{"compound": "tetragonal MnAuAl2", "space_group": "P4/mmm, #123", "method": "DFT-r2SCAN", "sizes of spin moments (with spin-orbit coupling, Mn) [μB]": 3.10}
{"compound": "rhombohedral ordered NiGa0.75Al0.25", "space_group": "R3, #146", "method": "DFT-r2SCAN", "states at the Fermi level per eV per atom of its element (Ni 3d)": 0.37, "states at the Fermi level per eV per atom of its element (Ga 4s)": 0.040, "states at the Fermi level per eV per atom of its element (Ga 4p)": 0.20, "states at the Fermi level per eV per atom of its element (Al 3p)": 0.18}
{"compound": "monoclinic KGaTe2", "space_group": "C2/c, #15", "method": "r2SCAN+rVV10", "nearest neighbours (Ga–Te) [Å]": 2.61, "nearest neighbours (K–Te) [Å]": 3.47}
{"compound": "monoclinic KZn(O2)Cl3", "space_group": "P21/c, #14", "method": "r2SCAN+rVV10", "net magnetic moment [μB/atom]": 0.29}
{"compound": "rhombohedral PbMg(BO3)2", "space_group": "R-3, #148", "method": "DFT-r2SCAN", "electron density of states mass [m_e]": 1.1, "effective density of conduction states at 300 K [per cm³]": 2.9e+19, "distance to the next conduction band [eV]": 4.86, "hole mass [m_e]": 3.6, "hole density of states mass [m_e]": 18, "effective density of valence states at 300 K [per cm³]": 2e+21}
{"compound": "rhombohedral BaPdPtGa", "space_group": "R3m, #160", "method": "DFT-r2SCAN", "quadrupole coupling size (Pd) [MHz]": 138, "highest NQR line (Pd) [MHz]": 41.5, "field gradient Vzz (Ga) [×10²¹ V/m²]": 10.2, "field gradient's asymmetry (Ga)": 0.00, "quadrupole coupling size (Ga) [MHz]": 42.0, "highest NQR line (Ga) [MHz]": 21.0}
{"compound": "tetragonal Ti2Pd2GaSb", "space_group": "I-42d, #122", "method": "DFT-r2SCAN", "volume [Å³/atom]": 18.6}
{"compound": "Cs2LiNp2S6", "space_group": "C2/m", "method": "r2SCAN+rVV10", "energy above hull [meV/atom]": 71, "cohesive energy [eV/atom]": 4.49, "density [g/cm³]": 4.71}